clean ($\bar{1}$11)-oriented monoclinic HfO$_2$ surface, N atom (in C2H6N; bonded to 2 C, and to Hf of the surface) of the adsorbed product of the step Hf(NMe2)4 → Hf(NMe2)3* + NMe2*, adsorption density 0.76 nm⁻² by PBEsol ΔSCF on r2SCAN+rVV10 geometries (remark: not checked against measurements; the product may have lower forms) → N 1s CLS vs. the N site with one Hf and 2 C as bonded neighbours in gas-phase TDMAHf -0.84 eV
bare (110) face of NiAl, N atom (in C6H18N3Si; bonded to 2 C and Si) of reacted SiH(NMe2)3 (split into C6H18N3Si (on Al and Ni) and H (on Ni)), adsorption density 1.08 nm⁻² by PBEsol ΔSCF on r2SCAN+rVV10 geometries (remark: not checked against measurements; other products may be lower; the hole is probably overscreened in this small cell) → N 1s XPS chemical shift vs. gas-phase SiH[N(CH3)2]3 (N bonded to 2 C and Si) after adding the surface's pre-adsorption work function -0.15 eV
diamond cubic Si (Fd-3m), interstitial N next to interstitial N, charge 0, atom: N with 3 Si at 1.73 to 1.76 Å, part of the defect by HSE06 ΔSCF on r2SCAN geometries (remark: such values missed their lab check; one k-point can split like atoms by about 0.3 eV) → N 1s BE shift referenced to the nitrogen-on-silicon defect with charge -1 -0.14 eV
OH-terminated α-cristobalite SiO$_2$(101) bearing 4.9 single Si–OH groups per square nanometer, N atom (in C4H12NO3Si; bonded to 2 C and Si; accepting an H bond from O) of the adsorbed product of the step O-SiMe2(NMe2)* + O3 → O-SiMe(NMe2)(CH2-OOOH)* (earlier: SiMe2(NMe2)2 binds at O-H and loses NMe2 as HNMe2), adsorption density 0.61 nm⁻² by PBEsol ΔSCF on r2SCAN+rVV10 geometries (remark: not checked against measurements; the product may have lower forms) → N 1s core-level binding energy minus that of N bonded to 2 C and one Si in SiMe2(NMe2)2(g) 0.84 eV
wurtzite GaN (P6$_3$mc, hexagonal), N interstitial next to a N interstitial, charge 0, atom: N with 2 N at 1.24 to 1.36 Å and 1 Ga at 1.89 Å, part of the defect by HSE06 ΔSCF on r2SCAN geometries (remark: such values missed their lab check) → N 1s core-level binding energy shift from the defect-free crystal 3.73 eV
clean (111) surface of copper, N atom (in N2; bonded to N, and to Cu of the surface) of reacted N2O (split into N2 (on Cu) and O (on Cu)), adsorption density 1.14 nm⁻² by r2SCAN ΔSCF on r2SCAN+rVV10 geometries (remark: not checked against measurements; other products may be lower) → core-level N 1s binding-energy shift (relative to N bonded to N and O in gaseous N2O, after adding the adsorbate-free surface's work function) -7.07 eV, initial-state part of the N 1s shift (relative to N bonded to N and O in gaseous N2O, after adding the adsorbate-free surface's work function) -2.34 eV, final-state (screening) part of the N 1s shift (relative to N bonded to N and O in gaseous N2O, after adding the adsorbate-free surface's work function) -4.73 eV
clean (111) surface of rhodium, N atom (in C6H18HfN3; bonded to 2 C and Hf) of the adsorbed product of the step Hf(NMe2)4 → Hf(NMe2)3* + NMe2*, adsorption density 1.01 nm⁻² by PBEsol ΔSCF on r2SCAN+rVV10 geometries (remark: not checked against measurements; the product may have lower forms; the hole is probably overscreened in this small cell) → work-function-corrected N 1s BE shift (adsorbate-free surface Φ added) relative to N bonded to 2 C and Hf in gas-phase TDMAHf 0.24 eV
(0001) face of ruthenium with 25% of its hcp hollows filled by oxygen in a 2×2 superstructure, N atom (bonded to 2 H and N; donating an H bond to O) of intact adsorbed N2H4, adsorption density 0.99 nm⁻² by r2SCAN ΔSCF on r2SCAN+rVV10 geometries (remark: not checked against measurements) → N 1s XPS chemical shift vs. N bonded to 2 H and N in N$_2$H$_4$ vapor with the adsorbate-free substrate's work function added -1.36 eV, initial-state (IS) contribution to the N 1s core-electron binding energy (CEBE) shift from N coordinated by 2 H and one N in gaseous N$_2$H$_4$, corrected by adding the adsorbate-free substrate's work function 1.60 eV, screening contribution to the N 1s binding energy shift with respect to N bound to 2 H and N in gaseous N$_2$H$_4$ (adsorbate-free surface work function added) -2.96 eV
hydroxylated β-Ga2O3(010), with 5.8 terminal OH and 5.8 bridging OH per nm², N atom (in C6H18HfN3; bonded to 2 C and Hf, and to Ga of the surface) of the adsorbed product of the step O-H* + Hf(NMe2)4 → O-Hf(NMe2)3* + HNMe2, coverage 0.73 per nm² by HSE06 ΔSCF on r2SCAN+rVV10 geometries (remark: not checked against measurements; the product may have lower forms) → N 1s CLS vs. the N site with one Hf and 2 C as bonded neighbours in gas-phase TDMAHf -0.24 eV
h-BN (P6$_3$/mmc, hexagonal), Mg-on-B substitution, at the measured lattice, charge -1, atom: N with 2 B at 1.39 Å and 1 Mg at 1.88 Å, 1.7 Å from the defect by PBEsol ΔSCF on r2SCAN geometries (remark: such values missed their lab check) → N 1s core-level binding energy shift from the defect-free crystal -3.21 eV
SiO$_2$/Si$_3$N$_4$ (model 2), N atom (bonded to 3 Si at 1.73 to 1.78 Å; 6.6 Å into the amorphous Si3N4 from the interface) in a stack by r2SCAN ΔSCF on HSE06 geometries (remark: atoms' shifts narrowly missed their lab check; one small model of the interface) → N 1s binding energy shift relative to the average inside the amorphous Si$_3$N$_4$ -0.28 eV
β-Si$_3$N$_4$(0001) slab terminated by 6.0 NH$_2$ and 6.0 NH per square nanometer of surface, N atom (in C6H18N3Zr; bonded to 2 C and Zr; accepting an H bond from N; one of 3 alike) of the adsorbed product of the step N-H* + Zr(NMe2)4 → N-Zr(NMe2)3* + HNMe2, adsorption density 0.67 nm⁻² by PBEsol ΔSCF on r2SCAN+rVV10 geometries (remark: not checked against measurements; the product may have lower forms) → binding-energy shift of the N 1s photoelectron peak relative to the N site bonded to 2 C and Zr in the gas-phase TDMAZ precursor -1.62 eV
monoclinic ZrO$_2$ (P2$_1$/c, monoclinic), N-on-O substitution next to H at an interstitial site, charge 0, on the O site with 3 Zr at 2.05 to 2.16 Å, atom: N with 1 H at 1.03 Å, 3 Zr at 2.13 to 2.22 Å and 3 O at 2.60 to 2.76 Å, part of the defect by r2SCAN ΔSCF (remark: such values missed their lab check) → N 1s BE shift referenced to the nitrogen-on-oxygen defect with charge -1 1.00 eV, initial-state term of ΔE$_B$(N 1s) (reference: N on the O site, defect charge -1) 0.43 eV, core-hole screening contribution to the N 1s binding-energy shift with respect to substitutional N_O with charge -1 0.57 eV
AlN (10$\bar{1}$0) face with all top aluminum sites singly occupied by NH$_2$ and all top nitrogen sites singly occupied by hydrogen, N atom (in H4HfN2; bonded to 2 H and Hf; accepting an H bond from N; one of 2 alike) of the adsorbed product of the step N-H* + N-Hf(NH2)3* → (N)2Hf(NH2)2* + NH3 (earlier: HfCl4 binds at N-H and loses Cl as HCl, then NH3 replaces the grafted group's Cl with NH2, releasing HCl (three times)), adsorption density 1.08 nm⁻² by HSE06 ΔSCF on r2SCAN+rVV10 geometries (remark: not checked against measurements; the product may have lower forms) → XPS chemical shift of N 1s vs. N bonded to 3 H in NH$_3$(g) -3.29 eV
clean (111) surface of aluminum, N atom (bonded to 3 H, and to Al of the surface) of intact adsorbed NH3, adsorption density 0.91 nm⁻² by PBEsol ΔSCF on r2SCAN+rVV10 geometries (remark: not checked against measurements) → E$_B$(N 1s) + Φ(adsorbate-free surface) − E$_B$(N 1s of N bonded to 3 H in gas-phase NH$_3$) -0.72 eV
Si$_3$N$_4$ on polar Al$_{0.25}$Ga$_{0.75}$N surfaces, N atom (bonded to 1 H at 1.02 Å and 2 Si at 1.77 to 1.80 Å; 1.8 Å into the amorphous Si3N4 from the interface at the N face (000-1) of Al0.25Ga0.75N) in a stack by HSE06 ΔSCF (remark: atoms' shifts narrowly missed their lab check; one small model of the interface; includes this model's interface dipole) → N 1s BE shift (reference: mean peak position inside the Al$_{0.25}$Ga$_{0.75}$N) 0.84 eV
bare (110) face of RuAl, N atom (bonded to 2 C and Si, and to Ru of the surface) of intact adsorbed SiMe3(NMe2), adsorption density 1.00 nm⁻² by RPBE ΔSCF on r2SCAN+rVV10 geometries (remark: not checked against measurements) → N 1s binding energy plus the adsorbate-free surface's work function, minus the 1s binding energy of N bonded to 2 C and one Si in gas-phase Me3SiNMe2 0.23 eV
MgO (Fm-3m), N on O's site next to interstitial H, charge 0, atom: N with 1 H at 1.01 Å and 6 Mg at 2.10 to 2.21 Å, part of the defect by PBEsol ΔSCF on r2SCAN geometries (remark: such values missed their lab check) → N 1s BE shift referenced to the nitrogen-on-oxygen defect with charge -1 2.67 eV
clean (110) surface of molybdenum, N atom (in C2H6N; bonded to 2 C, and to 2 Mo of the surface) of the adsorbed product of the step Ta(NMe2)5 → Ta(NMe2)4* + NMe2*, adsorption density 0.89 nm⁻² by RPBE ΔSCF on r2SCAN+rVV10 geometries (remark: not checked against measurements; the product may have lower forms) → N 1s BE shift (adsorbate-free surface WF added, ref. avg. of inequivalent N atoms bonded to 2 C and Ta in PDMAT gas) 0.27 eV
TiN(111), with a full layer of O in the places of the next N, and H on one O in three, N atom (bonded to 2 H and 2 C) of intact adsorbed HNMe2, coverage 1.08 per nm² by RPBE ΔSCF on r2SCAN+rVV10 geometries (remark: not checked against measurements; an idealized termination; at best metastable, as a reacted form is lower; the hole is probably overscreened in this small cell) → core-level N 1s binding-energy shift (relative to N bonded to H and 2 C in gaseous HNMe2, after adding the adsorbate-free surface's work function) 0.15 eV
pristine (0001) facet of α-phase Al$_2$O$_3$, N atom (bonded to 3 C, and to Al of the surface) of intact adsorbed NMe3, adsorption density 0.73 nm⁻² by r2SCAN ΔSCF on r2SCAN+rVV10 geometries (remark: not checked against measurements) → core-level N 1s binding-energy shift (relative to N bonded to 3 C in gaseous NMe3) 1.27 eV, initial-state part of the N 1s shift (relative to N bonded to 3 C in gaseous NMe3) 2.32 eV, final-state (screening) part of the N 1s shift (relative to N bonded to 3 C in gaseous NMe3) -1.05 eV
adsorbate-free wurtzite-type ZnO(10$\bar{1}$0), N atom (in C2H6N; bonded to 2 C, and to 2 Zn of the surface) of the adsorbed product of the step SiMe3(NMe2) → SiMe3* + NMe2*, adsorption density 0.75 nm⁻² by PBEsol ΔSCF on r2SCAN+rVV10 geometries (remark: not checked against measurements; the product may have lower forms) → N 1s BE shift referenced to N attached to 2 C and one Si in TMSDMA vapor -0.59 eV
Cu$_2$O (Pn$\bar{3}$m, cubic), N-on-O substitution next to H at an interstitial site, charge 0, atom: N with 1 H at 1.05 Å and 4 Cu at 1.84 to 1.92 Å, part of the defect by PBEsol ΔSCF on r2SCAN geometries (remark: such values missed their lab check) → N 1s BE shift referenced to the nitrogen-on-oxygen defect with charge -1 1.90 eV
orthorhombic Hf0.5Zr0.5O2 between TiN(111) electrodes, N atom (bonded to 3 Ti at 2.10 to 2.15 Å and 2 Zr at 2.15 to 2.19 Å; 3.6 Å from the defect's centre; 1.3 Å outside the electrode's outer plane that the polarization points towards) at Al on Ti's site (in the electrode's outer plane that the polarization points towards) in a stack by PBEsol ΔSCF on r2SCAN geometries (remark: atoms' shifts narrowly missed their lab check; one small model of the interface; includes a wider rearrangement of the stack; atoms move off their sites; the stack's own moments are left out) → N 1s chemical shift relative to the same atom in the absence of the defect -0.36 eV, initial-state term of ΔE$_B$(N 1s) relative to the same atom in the defect-free model -0.32 eV, screening part of the defect-induced N 1s core-level shift (same atom, with vs. without the defect) -0.04 eV